DFT results

compound & space group & case & method & remark & result \\
\hline
Mg2CdZn2Te5 & #44 & - & r2SCAN+D3(BJ)-ATM & - & enthalpy of formation -0.73 eV/atom \\
Ga2CS & R3m & +2% uniaxial strain along [0001] & PBEsol & - & strain energy 2.401 meV per atom; σ_uniaxial (tensile > 0) 2.460 GPa \\
HfTi7Si8 & #6 & -0.8% [100] uniaxial strain & r2SCAN & - & longest Si bond length in the first coordination shell 2.831 Å; average strain perpendicular to the loading direction 0.182 % \\
Al2RuFeO6 & R3 & - & r2SCAN & - & theoretical electronic band gap 0.00 eV \\
V2FeNiS2 & #6 & - & PBE & doubtful & max. atomic spin moment ms 1.271 μB \\
RhCuAl2 & P2/m & - & MACE-MPA-0 (machine-learned potential) & - & bulk modulus K 144 GPa \\
SrAu5 & P6/mmm & +1.5% uniaxial strain along [0001], other dimensions held & LDA & - & DOS within ~0.2 eV of EF 0.296 states/eV per atom; strain energy 3.040 meV per atom; σ_uniaxial (tensile > 0) 3.349 GPa \\
TaNbRu6 & #123 & (001) plane strained biaxially by -0.8% & LDA & - & (001) out-of-plane strain 0.931 % \\
ScPb2TaO6 & #25 & - & LDA & doubtful & orientationally averaged effective hole mass (harmonic average) 0.523 mₑ \\
Pb2Sc2Se5 & #156 & ordered P3m1 structure with 43% unlike-atom pairs & rev-vdW-DF2 & - & E_rel (reference: P-3m1 ordering, 29% unlike pairs) 27.81 meV per atom \\
LaPd3Se4 & #223 & (110)-plane biaxial strain: +1.5%, cell clamped out of plane & PBE & - & strain energy 5.538 meV per atom; mean in-plane stress (negative in compression) 2.588 GPa \\
Ga4Sb3P & #215 & in the In4Sb3P lattice & PET-OMAD-S (machine-learned potential) & - & bulk modulus K 20 GPa \\
TaNiAl2 & #139 & P = 4.5 GPa & PBE & - & DOS within ~0.2 eV of EF 0.826 states/eV per atom; average vF 2.659 10⁵ m/s \\
Ga3SeS2 & #12 & (010) plane strained biaxially by +1.6% & HSE06@PBE & - & theoretical minimum direct band gap 2.000 eV \\
Zr3Ti2N5 & C2/m & +4.5% shear strain between [001] and [010] & MACE-MPA-0 (machine-learned potential) & - & strain energy 9.866 meV per atom; shear stress 6.289 GPa \\
Ru5Cu3 & #229 & P = 8 GPa & PBE & - & net magnetization 0.38 μB/atom \\